Simulation summary

orthorhombic NiGe (001) in Pnma, orthorhombic, spin-unpolarized / DFT (r2SCAN) / work function: 4.6 eV
SrAu₂Sn₂ (112) in P4/nmm, tetragonal / DFT (r2SCAN) / work function: 4.0 eV
CaCoO₃ (100) in Pnma, orthorhombic / DFT (r2SCAN) / work function: 5.9 eV
Na₂Cu₃Se₃ (021) in Cmcm, orthorhombic / r2SCAN+rVV10 / work function: 4.9 eV
La₂IrTe (101̄4) in R3̄m, rhombohedral / DFT (r2SCAN) / work function: 3.3 eV
Ag₃Ge₅P₆ (110) in I4̄3m, cubic / r2SCAN+rVV10 / work function: 5.1 eV
ordered Hg₀.₂₅Zn₀.₇₅ (100) in Pm3̄m, cubic / DFT (r2SCAN) / work function: 4.0 eV
TaMo₈Fe (111) in P4/m, tetragonal / DFT (r2SCAN) / work function: 4.2 eV
Gd2Fe3Ni7 in C2/m, (110) surface / DFT (r2SCAN) / work function: 4.1 eV
Pt₁₀Zn₇Ga₃ (120) in Pmm2, orthorhombic / DFT (r2SCAN) / work function: 5.0 eV
Li₆Pd₅As (101̄0) in P6̄2m, hexagonal / DFT (r2SCAN) / work function: 3.4 eV
Tm₆BiO₁₂ (0001) in R3̄, rhombohedral / DFT (r2SCAN) / work function: 6.4 eV
Ti3ON in R-3, (10-14) surface / DFT (r2SCAN) / work function: 2.9 eV
Zr₂Tc₂C₃ (201) in C2/m, monoclinic / DFT-PBEsol / work function: 4.2 eV
YW₂Si₂C (001) in P4/mmm, tetragonal / DFT (r2SCAN) / work function: 3.5 eV
Fe₂CoNi (102) in Pmmm, orthorhombic / DFT (r2SCAN) / work function: 4.8 eV
Ti3Cr4C7 in R-3m, (10-14) surface, no spin / DFT-PBEsol / work function: 4.6 eV
Sn₂PSe (101̄7) in R3̄m, rhombohedral / DFT (r2SCAN) / work function: 4.5 eV
LiTi3S4 in P-3m1, (10-12) surface / DFT (r2SCAN) / work function: 4.1 eV
LiMn3Ge2Te6 in C2/m, (001) surface / DFT (r2SCAN) / work function: 4.3 eV
NdZrCrB6 in Pbam, (311) surface / DFT (r2SCAN) / work function: 3.8 eV
Sr₂LaV₂O₇ (001) in I4/mmm, tetragonal / DFT (r2SCAN) / work function: 1.8 eV
GeSi8As7 in P2/m, (101) surface / DFT (r2SCAN) / work function: 5.1 eV
V₂MoSi (211) in P4₂/mmc, tetragonal / DFT (r2SCAN) / work function: 4.1 eV
Ta₂VMn₃ (011̄2) in P3̄m1, trigonal, spin-unpolarized / DFT (r2SCAN) / work function: 4.7 eV
CoN in F-43m, (110) surface / DFT (r2SCAN) / work function: 5.1 eV
Zr₄MoGe₃ (112̄2) in P3̄1m, trigonal / DFT (r2SCAN) / work function: 3.8 eV
Li₂In₃Sn₃ (001) in I4̄m2, tetragonal / DFT (r2SCAN) / work function: 4.6 eV
Ta₂As (001) in P4/nmm, tetragonal / r2SCAN+rVV10 / work function: 4.9 eV
Fe₂Co (103) in I4/mmm, tetragonal / DFT (r2SCAN) / work function: 4.9 eV
Nb₆IrSi (114) in P4̄m2, tetragonal / DFT (r2SCAN) / work function: 3.9 eV
2H-Ag (101̄0) / DFT (r2SCAN) / work function: 4.4 eV; vs measured: Ag (Fm-3m): work function 4.64 eV